Simulation summary

At the r2SCAN0 level, macedonite (O3PbTi) (remark: doubtful: the step to a band edge, which was taken from another method's bands, may not hold here) shows a computed smallest direct gap of 4.606 eV.
At the hybrid DFT (HSE06) level, Hf2O8TiZr [P-42m] (ε_[110] = -3%, uniaxial) shows a computed smallest direct gap of 5.129 eV.
At the DFT (r2SCAN) level, Mg3WO6 [R-3] shows a computed smallest direct gap of 3.795 eV.
At the DFT (PBE) level, Zr3HfO8 [P-4m2] (-1% biaxial strain in the (001) plane) shows a computed smallest direct gap of 4.229 eV.
According to PBE0@PBE, Br2Li4Se2Sr [P4/mmm] (with the lattice vectors of Li4SrSe2I2) has a computed smallest direct gap of 4.293 eV.
At the PBEsol+SOC level, As2B3GaN2 [Pmm2] (4 GPa) shows a computed smallest direct gap of 0.636 eV.
At the DFT (PBEsol) level, GaIn3N7Sc3 [R3m] shows a computed smallest direct gap of 0.871 eV.
As measured, O2Ti (anatase, I41/amd) at ambient pressure has a smallest direct gap of 3.5 eV. At the DFT (r2SCAN) level, baddeleyite-type O2Ti [P21/c] (12 GPa) shows a computed smallest direct gap of 2.721 eV.